Computed values

AM05 predicts that Pb2ZnWO6 [Fm-3m] has an average volume per atom of 12.6 Å^3/atom.
HSE06+D3 predicts that BrSbSe [P6_3mc] has a ρ_calc of 5.120 g/cm^3, an average nearest-neighbor distance of 2.838 Å, a cell parameter a of 4.012 Å, a c-axis length of 13.06 Å and an average distance from the Sb site to its 6 nearest neighbors of 2.876 Å. In the lab, BrSbSe (Pnma) shows a density of 5.57 g/cm³ (298 K, X-ray).
PBEsol+DMFT gives MoRuIrO6 [P-3m1] (P-3m1 order with 0% unlike pairs) a theoretical band gap of 0.00 eV.
hybrid DFT (HSE06) predicts that As2GeTi4Zr2 [Amm2] (at 4.5 GPa) has a theoretical band gap of 0.00 eV.
DFT (LDA) predicts that C2CaCoNi [I-4m2] has a mean density of states in a window of roughly ±0.2 eV centred on EF of 0.671 states/eV per atom.
MS0 predicts that Al2CoNi3 [Pmmm] (spins up-up-down) has a largest local spin magnetic moment μ_spin of 1.788 Bohr magnetons.
DFT (r2SCAN) gives CoRu2Ta [Pmm2] a ρ_calc of 13.47 g/cm^3, an average nearest-neighbor distance of 2.637 Å, a cell parameter a of 3.789 Å, a unit cell dimension b of 3.815 Å, a c-axis length of 7.540 Å and an average distance from the Ta site to its 12 nearest neighbors of 2.681 Å.
r2SCAN+D3(BJ) gives Pt3Se10SnZr [P3m1] (+1.6% biaxial strain in the (0001) plane) an average volume per atom of 23.1 Å^3/atom.
DFT (LDA) predicts that CdPb4S2Se3 [R3m] (at 4 GPa) has a theoretical band gap of 0.25 eV.
r2SCAN+rVV10 gives F6NiTa [Fm-3m] an average volume per atom of 15.9 Å^3/atom.
SevenNet-l3i5 (machine-learned potential) predicts that Co4IrRu [C2/m] has an E_f of 0.37 eV atom⁻¹.
BEEF-vdW predicts that BaO8P2Se [C2/m] (-4.5% biaxial strain in the (001) plane, other dimensions held) has a strain energy per atom of 35.07 meV/atom and an average in-plane stress (σxx + σyy)/2 (tensile > 0) of -8.905 GPa.
hybrid DFT (HSE06) predicts that Lu3CuGeS7 [P63] (at 7.5 GPa) has an average volume per atom of 18.0 Å^3/atom.
EAM (force field) predicts that AlCo2W [Fm-3m] has a GH of 40.01 GPa, a VRH Young's modulus of 110.8 GPa, a second-order elastic constant C11 of 180.8 GPa, a second-order elastic constant C12 of 149.8 GPa, a second-order elastic constant C44 of 73.82 GPa and an isotropic Poisson ratio (VRH) of 0.385.
HLE17 gives BrHg [I4/mmm] (on the lattice of HgCl) a me* of 0.36 mₑ.
DFT-PBEsol gives Al5Co2IrNiRu [Amm2] an average volume per atom of 12.2 Å^3/atom.
DFT (r2SCAN) gives AuRuTi4 [P4/mmm] (+3.6% uniaxial strain along [001]) an average volume per atom of 16.3 Å^3/atom.
hybrid DFT (HSE06) predicts that CuMoTi6 [Cmmm] has a mean density of states in a window of roughly ±0.4 eV centred on EF of 0.945 states/eV per atom.
RPA@r2SCAN gives BBrO3Sn2 [P321] an E_f of -1.72 eV atom⁻¹.
PBEsol+DMFT gives TiFe3Al2 [P4/mmm] (-3.6% biaxial strain in the (001) plane) a maximum PM-phase persistent d-shell moment of 0.732 Bohr magnetons, a maximum instantaneous local moment of a d shell of 1.766 Bohr magnetons and a quasiparticle mass renormalization of 1.635.
DFT (r2SCAN) gives Fe2Ga2Ir2TiZr [P-4m2] an E_f of -0.56 eV atom⁻¹.
DFT (LDA) gives Y6RuO12 [R-3] (remark: doubtful: it includes the strain energy of another functional's geometry) an E_f of -3.37 eV atom⁻¹.
hybrid DFT (HSE06) gives AgAu2Ba4Bi [R3m] (R3m order with 25% unlike pairs) a mean density of states in a window of roughly ±0.4 eV centred on EF of 0.519 states/eV per atom.
rev-vdW-DF2 gives HfPtSe4 [P1] (Cm order with 67% unlike pairs) an energy difference ΔE with respect to the C2/m ordered configuration of 28.02 meV/atom.
OFR2 gives BCNb4Si2 [P312] a mean density of states in a window of roughly ±0.4 eV centred on EF of 0.398 states/eV per atom.
DFT-PBEsol predicts that Fe7Ni3 [C2/m] (+2% uniaxial strain along [001]) has a magnetic moment per atom of 1.81 μB per atom. Experiment gives unstrained Fe0.7Ni0.3 (alloy) a saturation moment per atom of 2.272 μB (2 K, mean moment, mainly bcc with minor fcc before annealing).
MS-B86bl gives Cu4RuTa [F-43m] a mean density of states in a window of roughly ±0.2 eV centred on EF of 0.599 states/eV per atom.
HISS predicts that Fe4Ga3Zn [R-3m] (-0.8% uniaxial strain along [1-100]) (remark: doubtful: the run may have ended in a false, metastable or unconverged electronic or spin state) has a mean density of states in a window of roughly ±0.2 eV centred on EF of 0.234 states/eV per atom, a spin polarization near EF of -38.59 % and a largest local spin magnetic moment μ_spin of 2.937 Bohr magnetons.
r2SCAN+rVV10 gives SnCd7Se4Te4 [Pm] (on the lattice of SnGe7Se4Te4) a mean density of states in a window of roughly ±0.4 eV centred on EF of 0.134 states/eV per atom.
DFT (r2SCAN) predicts that Ag3In2 [Fddd] has a ρ_calc of 9.124 g/cm^3, an average nearest-neighbor distance of 2.855 Å, a cell parameter a of 3.146 Å, a unit cell dimension b of 9.857 Å, a c-axis length of 25.97 Å and an average distance from the Ag site to its 8 nearest neighbors of 2.950 Å.
DFT (r2SCAN) gives rhombohedral BiAlO3 [R3c] (+1% biaxial strain in the (10-10) plane) (remark: doubtful) a directionally averaged hole effective mass (harmonic mean) of 2.121 mₑ.
DFT (LDA) predicts that RbCuF6 [R-3] has an average volume per atom of 12.4 Å^3/atom.